Simulation summary

AlIn$_2$B$_3$N$_6$ (P3m1, no. 156) by r²SCAN+D3(BJ) => ρ 4.772 g/cm^3, average nearest-neighbor distance ⟨d$_{NN}$⟩ 1.834 Å, unit-cell parameter a 2.708 Å, c 20.45 Å, In-site bond distance averaged over the first neighbor shell 2.262 Å